Task: estimate the DFT-r2SCAN result for YSi (P21/m).
Answer: theoretical density 4.470 g/cm^3, avg. NN distance rNN 2.728 angstrom and average nearest-neighbor distance around Si (CN = 2) 2.498 angstrom
As measured, YSi (Cmcm) has a density of 4.53 g/cm³ (X-ray).

Q: What does DFT-HSE06 give for SrMg3S4 (P4/mmm)?
A: The theoretical density is 2.934 g/cm^3, the avg. NN distance rNN is 2.566 angstrom, the a-axis length is 3.908 angstrom, the c-axis lattice parameter is 10.70 angstrom and the average of the 6 shortest interatomic distances from the Mg site is 2.712 angstrom.

Q: What does DFT-r2SCAN give for Na4Cu2PSb (No. 38)?
A: The theoretical density is 3.522 g/cm^3, the avg. NN distance rNN is 2.650 angstrom, the a-axis length is 5.317 angstrom, the b lattice parameter is 8.991 angstrom, the c-axis lattice parameter is 7.333 angstrom and the average of the 4 shortest interatomic distances from the Cu site is 2.509 angstrom.

Task: estimate the DFT-HSE06 result for c-Zr3N4 (I-43d) (+1% biaxial strain in the (110) plane).
Answer: theoretical density 7.066 g/cm^3, avg. NN distance rNN 2.199 angstrom, shortest N nearest-neighbour distance 2.199 angstrom, first-shell N bond distance (max.) 2.675 angstrom and lattice strain Δd/d0 of the (110) planes -0.640 %
In the lab, unstrained Zr3N4 (cubic (c-Zr3N4), I-43d) shows a density of 7.15 g/cm³.

Q: What does DFT-r2SCAN give for Hf3Ti3MoW2Cu3 (No. 44)?
A: The theoretical density is 11.37 g/cm^3, the avg. NN distance rNN is 2.753 angstrom, the a-axis length is 4.512 angstrom, the b lattice parameter is 13.54 angstrom, the c-axis lattice parameter is 6.378 angstrom and the average nearest-neighbor distance around Mo (CN = 8) is 2.759 angstrom.

Task: estimate the DFT-r2SCAN result for LuSi (No. 63).
Answer: theoretical density 8.501 g/cm^3, avg. NN distance rNN 2.668 angstrom, a-axis length 4.136 angstrom, b lattice parameter 10.23 angstrom, c-axis lattice parameter 3.749 angstrom and average of the 7 shortest interatomic distances from the Lu site 2.917 angstrom
In the lab, LuSi (Cmcm) shows a density of 8.461 g/cm³ (X-ray) and a = 4.15, c = 3.75 Å (on the paper's own axes).

Q: What does DFT-r2SCAN give for Ti6Se5O (No. 189)?
A: The theoretical density is 6.066 g/cm^3, the avg. NN distance rNN is 2.465 angstrom, the a-axis length is 5.784 angstrom, the c-axis lattice parameter is 6.596 angstrom, the average nearest-neighbor distance around O (CN = 6) is 2.390 angstrom and the average nearest-neighbor distance around Se (CN = 6) is 2.570 angstrom.

Q: What does DFT-r2SCAN give for Mg6InAl (No. 38)?
A: The theoretical density is 2.767 g/cm^3, the avg. NN distance rNN is 3.091 angstrom, the a-axis length is 5.023 angstrom, the b lattice parameter is 6.348 angstrom, the c-axis lattice parameter is 10.83 angstrom and the average of the 12 shortest interatomic distances from the In site is 3.132 angstrom.